Computed values

Calculations on an In atom (bonded to 5 O at 2.01 to 2.48 Å) in a-InGaZnO4 (defect-free, melt-quenched sample 4) with r²SCAN (remark: such values missed their lab check, which had only other elements; a learned potential made the glass) yield a ¹¹⁵In quadrupolar coupling constant C_Q of 252 MHz and a η_Q of 0.31.